First-principles data

At the r2SCAN+rVV10 level, Mo(NMe2)4 adsorbed on hydroxylated monoclinic ZrO2(-111), with 4.5 bridging OH per nm² (coverage 0.75 per nm², intact) (remark: a lower magnetic state wasn't used; at best metastable, as a reacted form is lower in r2SCAN+rVV10; a bond of the surface opens) shows a net Bader charge of the adsorbate of 0.07 e and a VL shift upon adsorption of -0.37 eV.
According to LDA, perovskite LaYO3 (stress-free, space group Pnma, pseudocubic axes a ≤ b ≤ c) (remark: this method missed its lab check) has a unit cell parameter a of 4.173 Å, a b-axis lattice constant of 4.173 Å, a c of 4.192 Å and a V per formula unit of 72.95 Å3.
According to rev-vdW-DF2, AlCl3F* → AlCl3* + F* on the Al-terminated RuAl(100) surface has a breaking Al-F bond distance at the TS of 3.36 Å, a ν_imag of the transition state (magnitude, slab frozen) of 97 1/cm, a net adsorbate charge at the transition state from Bader analysis of -1.39 e and a ΔE_ZPE‡ for the forward reaction of -0.02 eV.
At the HSE06-D3(BJ)//r2SCAN+rVV10 with a CCSD(T) cluster correction level, the reaction Si-H* + MoO2Cl2 → Si-MoO2Cl* + HCl (ligand exchange on a hydrogen-ended surface) on Si(110), with one H on each top Si atom (1.25 nm² cell) (remark: not checked against measurements) shows an activation barrier from the adsorbed state of 1.77 eV, a reverse barrier height with respect to the products in their adsorbed state of 0.98 eV and a maximum uphill energy along the full pathway through desorption, from any state to any later one of 1.77 eV.
According to DD-r2SCAN, Cu on Zn's site next to a vacancy of Zn in wurtzite ZnO in P63mc (in its lowest form at each charge) (remark: not checked against measurements) has a ΔV_rel (q = -2, E_F = E_V) of 1.0 Å3, a ΔV_rel (q = -2, E_F = E_C) of -3.9 Å3, a change in formation energy per unit tensile biaxial strain in the (001) plane for charge state -2 with the Fermi level at the valence band maximum of -13 meV/%, a strain sensitivity of the defect formation energy under [100] uniaxial tensile stress, signed minimum over orientations (q = -2, Fermi level at VBM) of -12 meV/% and a formation energy change per unit tensile strain under [100] uniaxial stress, highest value over orientations, q = -2, E_F at the valence band maximum of 1 meV/%.
At the CCSD(T)//ωB97X-D3(BJ) level, the gas-phase dissociation LaMe3 → LaMe2 + CH3 (remark: not checked against measurements) shows a D_0 of 2.70 eV.
According to CCSD(T)//ωB97X-D3(BJ), the ionizing collision of an electron with a free YFCl2 molecule producing YFCl + Cl⁺ + 2e (remark: not checked against measurements) has an E_th (thermochemical, 0 K) of 18.19 eV.
At the r2SCAN level, an O atom (bonded to 3 In and 1 Ga at 1.86 to 2.25 Å) in amorphous InGaO_x (In/Ga = 3/1) (sample 4, generated by quenching, no defect introduced) (remark: such values missed their lab check; a learned potential made the glass) shows an oxygen-17 quadrupolar coupling C_Q of 2.88 MHz and a η_Q of 0.28.
According to ωB97X-D3(BJ), an intermediate of the gas-phase ligand exchange MoO2Cl2 + Al(N(CH3)2)3 → MoO2(N(CH3)2)Cl + Al(N(CH3)2)2Cl (singlet spin state, old bonds retained alongside the new) has an entropy relative to the separated reactants at 298 K and 1 bar of -188.0 J/(mol K) and a Hirshfeld group charge Q of the atoms originating from the first reactant of -0.07 e.
At the RPBE//r2SCAN+rVV10 level, the reaction phenol → C6H5O* + H* (by C-H scission, on the surface's metal atoms) on bare TiN(100) (1.16 nm² cell) (remark: r2SCAN+rVV10 missed its lab check on barriers) shows an E_a from the adsorbed state of 1.58 eV and a ΔE_TS (vs. separated reactants) of 1.93 eV.
At the PBEsol level, Cd-doped polar orthorhombic Hf0.5Zr0.5O2 (Pca2₁) with Cd on 3.12% of cation sites and charge-compensating vacancies on 1.56% of O sites (σ = 0, Zr16Hf15CdO63 SQS (one configuration), monodomain, direction 1 = longest axis, direction 3 = +P defined from the fluorite structure) (remark: not checked against measurements) shows a C44 of 80 GPa, a C55 of 81 GPa and a C66 of 115 GPa.
At the RPBE on r2SCAN+rVV10 geometries level, one Pt atom on free-standing pristine monolayer 1T-HfSe2 (remark: the same calculation in r2SCAN+rVV10 missed its lab check; may not be converged) shows an E_bind at the most favourable binding site, free-atom reference, positive when bound of 3.69 eV and a transition-state energy relative to the isolated atom, for passage through the sheet of -2.23 eV.
At the r2SCAN+rVV10 level, wurtzite GaN with Sc on 50% of the cation sites ((0001) film at -2% biaxial strain, one quasi-random Ga24Sc24N48 cell) shows a Q_Bader(Ga), mean of 1.64 e, a Q_Bader(Sc), mean of 1.88 e and a Q_Bader(N), mean of -1.76 e.
According to HSE06 ΔSCF on r2SCAN+rVV10 geometries, a C atom (bonded to 3 H and C; one of 6 alike) of gaseous tris(acetylacetonato)gallium (Ga(acac)3) (free molecule) (remark: its lab check passed, but lacked some of these elements) has a C 1s binding energy (referenced to the vacuum level, calibrated to one measured line) of 290.47 eV and a ΔE_B(C 1s) relative to C bound to 4 H in CH4(g) of -0.37 eV.
According to RPBE//rev-vdW-DF2, the reaction CH2CCHCH* + O* → CHCHCCH* + OH* on Rh(111) (remark: not checked against measurements) has a surface reaction energy ΔE, each adsorbate in its own cell of 0.30 eV.
According to ωB97M-V//ωB97X-D3(BJ), the entrance-channel complex of the gas-phase NiCl2 + Si2H6 → NiHCl + SiH3SiH2Cl exchange reaction (triplet spin state) (remark: not checked against measurements) has a ΔH(298 K) relative to separated reactants of -35.9 kJ/mol.